Calculated properties

r2SCAN+D3(BJ)-ATM run on Mg₃Cd₂ZnSe₆ (P3m1, No. 156), neutral vacant magnesium site (site 1 of 3), 48-atom cell (remark: doubtful: the moment doesn't fit the electron count, so bands are partly filled on this k-mesh) finished: net spin moment of the cell = 1.777 μB, largest spin moment on one atom = 0.322 μB
DFT-LDA run on antiferrodistortive SrTiO₃, molybdenum-for-titanium substitution, 1 in 8 (remark: doubtful) finished: net spin moment of the cell = 0.444 μB, largest spin moment on one atom = 0.246 μB
GGA-PBEsol run on Ca₅As₄P₄ (C2/m, No. 12), neutral vacant calcium site (site 2 of 3), 26-atom cell (remark: doubtful: the moment doesn't fit the electron count, so bands are partly filled on this k-mesh) finished: net spin moment of the cell = 0.983 μB, largest spin moment on one atom = 0.101 μB
GGA-PBEsol run on La₃InO₆ (Cmc2₁, No. 36), phosphorus-for-oxygen substitution (site 4 of 4), 1 in 24 finished: net spin moment of the cell = 1 μB, largest spin moment on one atom = 0.449 μB
WC run on ordered PbS₀.₆₂₅Se₀.₃₇₅ (Pm, No. 6), neutral lead-on-sulfur antisite (site 1 of 5), 32-atom cell (remark: doubtful: the moment doesn't fit the electron count, so bands are partly filled on this k-mesh) finished: net spin moment of the cell = 1.774 μB, largest spin moment on one atom = 0.601 μB
r2SCAN+rVV10 run on epsilon-InSe (P6̄m2, No. 187), iron-for-selenium substitution (site 1 of 2), 25% Fe (remark: doubtful: the moment doesn't fit the electron count, so bands are partly filled on this k-mesh) finished: net spin moment of the cell = 2.531 μB, largest spin moment on one atom = 2.820 μB
r2SCAN+rVV10 run on rhombohedral ScCuO₂, tellurium-for-scandium substitution, 1 in 7 finished: net spin moment of the cell = 1 μB, largest spin moment on one atom = 0.206 μB
r2SCAN+rVV10 run on ilmenite NiTiO3 (R-3), Rh substituting for Ti, 1 in 8 (remark: not the ground state) finished: net spin moment of the cell = 15 μB, largest spin moment on one atom = 1.652 μB
DFT-LDA run on WAlO₄ (C2/m, No. 12), iridium-for-tungsten substitution, 1 in 6 finished: net spin moment of the cell = 1 μB, largest spin moment on one atom = 0.480 μB
DFT-LDA run on MgZn2SSe2 (Imm2), As substituting for Se (next to 4 Zn), 1 in 10 finished: net spin moment of the cell = 0.926 μB, largest spin moment on one atom = 0.346 μB
r2SCAN meta-GGA run on KFeAgF6 (C2), neutral F vacancy (site 1 of 3), 27-atom cell finished: net spin moment of the cell = 13 μB, largest spin moment on one atom = 4.089 μB
TM run on SrRuCoO₆ (P312, No. 149), neutral strontium self-interstitial, 27-atom cell finished: net spin moment of the cell = 3 μB, largest spin moment on one atom = 1.571 μB